a-InGaZnO₄ at a low density of 5.53 g/cm³, O atom (neighbours Zn at 1.88 Å (which has 3 O), Zn at 1.93 Å (4 O), In at 2.01 Å (4 O); 3.39 Å from the defect) at an O vacancy (charge +2; the missing O was bonded to 2 In and 1 Zn; nearest metals Zn at 2.8 Å, In at 2.9 Å, Zn at 3.2 Å, In at 3.3 Å and Ga at 3.6 Å) by r2SCAN meta-GGA (remark: not checked against measurements; a learned potential made the glass; without the cell's charged background, about 0.2 eV higher per unit of positive charge; with the core hole its sign may differ) => O 1s BE shift (initial state only) vs. mean O BE of the defect-free film 0.04 eV, initial-state oxygen 1s core-electron binding energy minus that of the same atom without the defect 0.40 eV